Calculated properties

compound	symmetry	system	functional	remark	result
AlIn$_3$As$_4$	P-43m, No. 215	substitutional Pt on the In site, an ordered alloy	r2SCAN+rVV10	-	platinum Bader net charge at a total defect charge of +2 -0.30 e; platinum Bader net charge at a total defect charge of 0 -0.31 e
elementary step TaF* → Ta* + F* on the Si-terminated TaSi$_2$(10-12) surface bearing 15.7 pre-adsorbed Si per nm²	-	1.53 nm² cell	rev-vdW-DF2	the layer has a lower arrangement that the search missed; the surface itself rearranges; the layer rearranges into a lower form than its reference; the layer is metastable	tantalum-fluorine distance in the activated complex (bond being broken) 2.52 Å; imaginary frequency of the transition state (magnitude, rigid slab) 103 1/cm; net adsorbate charge at the transition state from Bader analysis -0.01 e; zero-point energy correction to the forward activation energy -0.02 eV
polar o-phase (Pca21) Hf$_{0.5}$Zr$_{0.5}$O$_2$ (001) film with 6 layers of metal ions and vacuum on both sides	-	polar axis c, Hf and Zr in alternate planes, 1×2 cell, with 2 × (OH⁻ added on the positive face and H⁺ added on the negative face), doped with 1 Ta for Hf and 1 N for O per 53 Å² cell, dopants in the outermost cation layer at the polarization's positive face	LDA on r2SCAN+rVV10 geometries	not checked against measurements; includes a lasting rearrangement of the host	solution energy, taking up monoclinic TaON and giving off monoclinic HfO$_2$ -0.671 eV per Ta
non-polar orthorhombic (Pbcn) HfO2 with La on 6.25% of the cation sites and compensating vacancies on 1.56% of the O sites	-	clamped to the polar phase's (111) plane at +3% biaxial strain, in its own lowest orientation, one quasi-random Hf30La2O63 cell	PBEsol	not checked against measurements	shortest axis of the pseudocubic unit cell 5.060 Å; second-longest pseudocubic lattice parameter 5.232 Å; longest pseudocubic lattice constant 5.545 Å
one adsorbed B atom on an Cu(100) substrate	-	-	r2SCAN+rVV10	not checked against measurements; one such structure, met by chance	adsorption energy from the free atom, once it has entered or rearranged the surface -5.558 eV
gallium nitride	-	Fe–N complex (Fe$_\text{Ga}$–N$_\text{i}$), charge +2, spin 2, about C1 symmetry, nucleus: Fe with 5 N at 1.93 to 2.04 Å, part of the defect and with the most spin	HSE06	may be spin-contaminated	N↑ − N↓ in the atom's Voronoi cell 3.809 electrons; N$_s$↑ − N$_s$↓ in the atom's PAW sphere 0.026 electrons; p contribution to the site's PAW-sphere spin magnetisation 0.080 electrons; integrated d spin density inside the atomic PAW sphere 3.631 electrons
cubic yttrium oxide	Ia-3, No. 206	N–N complex (N$_\text{O}$–N$_\text{O}$), charge -1, spin 1/2, about C2 symmetry, nucleus: Y with 2 N at 2.25 to 2.26 Å and 4 O at 2.30 to 2.35 Å, 2.25 Å from the atom with the most spin	r2SCAN on HSE06 geometries	this charge is never the stable one	N↑ − N↓ in the atom's Voronoi cell -0.019 electrons
monoclinic zirconia	-	Ge–Ge complex (Ge$_\text{Zr}$–Ge$_\text{Zr}$), charge -1, spin 1/2, about C1 symmetry, nucleus: O with 1 Ge at 1.87 Å and 2 Zr at 2.09 to 2.11 Å, 1.87 Å from the atom with the most spin	r2SCAN on HSE06 geometries	this charge is never the stable one; in a test radical the isotropic part was over 25% off the all-electron value	¹⁷O A$_{iso}$ -20.8 MHz; electron–nuclear dipolar coupling constant T for ¹⁷O (A∥ = A$_{iso}$ + 2T) -9.74 MHz
amorphous InGaZnO$_4$ with a surface OH density of 6.9 nm⁻²	-	band of the O-H stretch of hydrogen-bonded OH bonded to Ga and In (one mode per cell) at the reacting site before the step O-SiH2(NHtBu)* + H2O → O-SiH2(OH)* + tBuNH2 (earlier: SiH2(NHtBu)2 binds at O-H and loses NHtBu as tBuNH2), 1.2 nm² cell	r2SCAN+rVV10	not checked against measurements; one small patch, and a learned potential made the glass	surface-normal component of the infrared intensity per cell 180 km/mol
IrO2	P42/mnm	K migration by the vacancy mechanism, on Ir's site, paired with a vacancy of Ir	RPBE on r2SCAN geometries	not checked against measurements; a structure wasn't relaxed in its final electronic state; an upper bound; activation energies built on it missed their lab check	migration energy for three-dimensional diffusion 4.07 eV; highest saddle-point energy for solute jumps, relative to the most stable solute–vacancy pair 1.75 eV
amorphous In-Ga-O with In:Ga = 2:1	-	Ga atom (bonded to 5 O; 3.70 Å from the defect) at interstitial H (charge -1; as a hydroxyl; nearest metals In at 2.1 Å, In at 2.4 Å, In at 2.4 Å, In at 2.7 Å and In at 2.8 Å)	HSE06 on r2SCAN geometries	such values missed their lab check; a learned potential made the glass; the structure isn't a minimum in HSE06; it may ionize in a larger cell; metals trap two of the electrons, and in HSE06 such forms are almost never as stable as charge +1	gallium-71 quadrupolar coupling C_Q -27.6 MHz
amorphous In-Ga-Zn oxide (In:Ga:Zn = 2:1:2)	-	O atom (bonded to 3 In and 1 Zn; 3.45 Å from the defect) at an O vacancy (charge 0; the missing O was bonded to 2 In and 2 Ga; nearest metals In at 1.9 Å, Ga at 2.1 Å, Ga at 2.2 Å, In at 2.4 Å and Zn at 2.9 Å)	HSE06 on r2SCAN geometries	such values missed their lab check; a learned potential made the glass; it may ionize in a larger cell	¹⁷O quadrupolar coupling constant C_Q 4.58 MHz
amorphous Ga2O3	-	O atom (bonded to 3 Ga at 1.90 to 1.92 Å), defect-free, quenched sample 7	HSE06 on r2SCAN geometries	such values missed their lab check; a learned potential made the glass	¹⁷O quadrupolar coupling constant C_Q 5.68 MHz
amorphous In-Ga-O with In:Ga = 1:2	-	H atom (of a hydroxyl; nearest O at 0.998 and 1.56 Å; its O has In at 2.14 Å (which has 5 O), In at 2.30 Å (5 O), Ga at 2.34 Å (6 O)) at interstitial H (charge -1; as a hydroxyl; nearest metals In at 2.5 Å, In at 2.5 Å, In at 2.5 Å, Ga at 2.9 Å and Ga at 3.1 Å)	r2SCAN	such values missed their lab check, which had only other elements; a learned potential made the glass; metals trap two of the electrons, and in HSE06 such forms are almost never as stable as charge +1; includes a lasting rearrangement of the glass	nuclear quadrupole coupling constant C_Q of ²H 0.186 MHz; EFG tensor asymmetry 0.11
amorphous In-Ga-Zn-O (In:Ga:Zn = 2:3:1)	-	In atom (bonded to 6 O; 3.73 Å from the defect) at an O vacancy (charge 0; the missing O was bonded to 2 In and 2 Ga; nearest metals Ga at 1.7 Å, In at 1.9 Å, Ga at 2.6 Å, In at 2.7 Å and Ga at 3.6 Å)	HSE06 on r2SCAN geometries	such values missed their lab check, which had only other elements; a learned potential made the glass	quadrupole coupling constant C_Q of ¹¹⁵In -279 MHz
amorphous HfO2 on amorphous InGaZn4O7	-	Ga atom (bonded to 3 O at 1.81 to 2.21 Å and 1 N at 1.83 Å; bonded to the added N; 0.2 Å into the amorphous InGaZn4O7 from the interface) at an O vacancy with 2 N in place of 2 O beside it (charge +6; 1.3 Å into the amorphous InGaZn4O7 from the interface) in a stack	HSE06 ΔSCF	atoms' shifts narrowly missed their lab check; one small model of the interface; includes a wider rearrangement of the stack; an unsure alignment; atoms move off their sites; the defect has rebonded away from its first site	Ga 2p core-electron binding energy shift (ΔCEBE), zeroed at the interior average of the amorphous InGaZn$_4$O$_7$ film without the defect 0.69 eV
gas-phase ligand-exchange reaction Ga(CH$_3$)$_2$F + Al(CH$_3$)$_3$ → Ga(CH$_3$)$_3$ + Al(CH$_3$)$_2$F	-	-	CCSD(T)//ωB97X-D3(BJ)	not checked against measurements	enthalpy of reaction at 298 K -77.9 kJ/mol
magnesium oxide	-	B–Li complex (B$_\text{Mg}$–Li$_\text{Mg}$), in its lowest form at each charge	HSE06	not checked against measurements	(-1/0) CTL above the VBM 6.36 eV; rate of change with pressure of E$_T$ − E$_V$ for the (0/-1) level 4 meV/GPa; pressure derivative of the (0/-1) level depth below the conduction-band minimum 60 meV/GPa
AlGaSb$_2$	P-4m2, No. 115	substitutional Ge on the Ga site, an ordered alloy	r2SCAN+rVV10 with HSE06 band edges	this method missed its lab check	maximum stable charge state, q$_{max}$ 1 e; minimum stable charge state 0.00 e
amorphous In-Zn oxide (In:Zn = 1:3)	-	O atom (bonded to 1 In and 3 Zn; to 2 In and 2 Zn without the defect; 2.03 Å from the defect) at an O vacancy with one H 3.5 Å away (charge -1; as H on metal; the missing O was bonded to 1 In and 3 Zn; the metals nearest to the vacant site are Zn at 1.5 Å, Zn at 2.0 Å, Zn at 2.1 Å, In at 2.1 Å and In at 3.5 Å)	LAK on r2SCAN geometries	such values missed their lab check; a learned potential made the glass; it may ionize in a larger cell; metals trap two of the electrons, and in HSE06 such forms are almost never as stable as charge +1	¹⁷O quadrupolar coupling constant C_Q -0.81 MHz
an extra Zr atom in amorphous InGaZnO4	-	charge +4, mean over cells	r2SCAN	not checked against measurements; a learned potential made the glass; a lower path may be missing	barrier to diffuse 10 Å from its lowest-energy site 4.03 eV
reaction Ti(HN(CH3)2)(N(CH3)2)(NH2)(Cp)* → Ti(N(CH3)2)(NH2)(Cp)* + HN(CH3)2* on N/Ti-terminated TiN(100)	-	-	harmonic transition-state theory on r2SCAN+rVV10//rev-vdW-DF2	the same calculation in rev-vdW-DF2 missed its lab check on barriers	log10 of the forward rate coefficient in s⁻¹ at 200 °C 9.8; log10 of the forward rate coefficient in s⁻¹ at 300 °C 10.3; log10 of the forward rate coefficient in s⁻¹ at 400 °C 10.7; lg(k$_{rev}$/s⁻¹) at 300 °C, site-normalised, unit coverages -2.8
α-quartz silica	P3$_2$21, No. 154	Mg–Cu complex (Mg$_\text{Si}$–Cu$_\text{i}$), in its lowest form at each charge	DD-r2SCAN	not checked against measurements	relaxation volume of the defect with charge -1, electron chemical potential at the VBM 29.9 Å³; ΔV$_{rel}$ (q = -1, E$_F$ = E$_C$) 9.2 Å³; dΔE_f/dε for (001) in-plane biaxial strain (positive in tension), q = -1, ε$_F$ = 0 at the VBM -153 meV/%; strain derivative of the defect formation energy for uniaxial stress along [100] (tensile strain positive), charge state -1, E$_F$ at the VBM, minimum over defect orientations -97 meV/%; max. dE_f/dε over orientations (uniaxial stress ∥ [100], tensile ε > 0, q = -1, E$_F$ = E$_{VBM}$) -15 meV/%
layered hexagonal phase of ZnO with a beryllium cation fraction of 25%, constrained to stay flat	-	clamped to the wurtzite phase's (0001) plane at +2% biaxial strain, one quasi-random Zn36Be12O48 cell	PBEsol	the same calculation in HSE06 missed its lab check	calculated VBM–CBM gap (counting any defect levels) 1.7 eV
amorphous In-Ga-Zn-O (In:Ga:Zn = 3:1:1)	-	O atom (bonded to 2 In and 2 Zn; 2.97 Å from the defect) at an O vacancy holding one H (charge +1; as H on metal; the missing O was bonded to 3 In and 1 Zn; nearest metals In at 2.1 Å, In at 2.2 Å, Zn at 2.6 Å, In at 2.7 Å and Zn at 2.9 Å)	r2SCAN	such values missed their lab check; a learned potential made the glass	¹⁷O quadrupolar coupling constant C_Q 3.24 MHz; EFG tensor asymmetry 0.70
F-43m 3C-SiC with Cd impurities filling 3.12% of the Si sites (N_Cd = 1.5×10²¹ cm⁻³)	-	periodic array of neutral dopants, at the undoped r2SCAN lattice, no spin-orbit coupling	LAK on r2SCAN geometries	not checked against measurements	calculated forbidden energy gap of the dopant-free host 2.134 eV
amorphous Ga-Zn oxide (Ga:Zn = 1:5)	-	O atom (bonded to 2 Ga and 2 Zn; 3.19 Å from the defect) at an O vacancy (charge 0; the missing O was bonded to 1 Ga and 2 Zn; nearest metals Ga at 1.5 Å, Zn at 1.5 Å, Zn at 2.2 Å, Zn at 3.2 Å and Zn at 3.6 Å)	r2SCAN	such values missed their lab check; a learned potential made the glass	¹⁷O quadrupolar coupling constant C_Q -1.93 MHz; EFG tensor asymmetry 0.64
C on Ga's site with added H near the interface of SiO2 on the polar faces of GaN	-	3.7 Å into the GaN from interface 1, the Ga face, (0001), of GaN against SiO2	TASK	one site in one model; a metastable level in HSE06; the passivant doesn't stay bonded at the defect; the same calculation in HSE06 missed its lab check	thermodynamic charge-state transition energy (+2/+1) from the valence band top of GaN 1.74 eV; thermodynamic charge-state transition energy (+1/0) from the valence band top of GaN 1.09 eV
amorphous In-Ga-Zn-O (In:Ga:Zn = 1:3:6)	-	Zn atom (neighbours O at 1.96, 1.98, 1.98 and 2.09 Å; nearest metal Zn at 2.71 Å; 2.54 Å from the defect) at an O vacancy (charge +2; the missing O was bonded to 2 Ga and 2 Zn; nearest metals Zn at 2.1 Å, Ga at 2.5 Å, Zn at 2.5 Å, Ga at 3.3 Å and Ga at 3.3 Å)	LAK ΔSCF on r2SCAN geometries	not checked against measurements; a learned potential made the glass; includes a lasting rearrangement of the glass; without the cell's charged background, about 0.2 eV higher per unit of positive charge	ΔE$_B$(Zn 2p) with respect to the pristine-film Zn average 0.77 eV
Ca at the Σ5 (001) twist grain boundary in bcc Mo	-	one solute atom per 0.99 nm²	RPBE	only its sign in r2SCAN was checked against measurements	Rice-Wang ΔW$_{sep}$ per solute, most favorable free-surface site on either side of the fracture (< 0 embrittling) -3.36 eV
θ-alumina	C2/m, No. 12	Ga–vacancy complex (Ga$_\text{Al}$–V$_\text{Al}$), charge -2, spin 1/2, on the Al site with 4 O at a mean 1.77 Å and the Al site with 4 O at a mean 1.77 Å, about C1 symmetry, nucleus: Al with 6 O at 1.85 to 2.02 Å, 1.9 Å from the atom with the most spin	HSE06	the isotropic part lacks core polarization	a$_{iso}$(²⁷Al) -23.7 MHz; ²⁷Al anisotropic hyperfine constant b (A∥ = a + 2b) 1.18 MHz
amorphous In-Zn oxide (In:Zn = 5:1)	-	In atom (bonded to 5 O at 2.05 to 2.18 Å), defect-free, quenched sample 5	r2SCAN	such values missed their lab check, which had only other elements; a learned potential made the glass	quadrupole coupling constant C_Q of ¹¹⁵In 194 MHz; EFG tensor asymmetry 0.03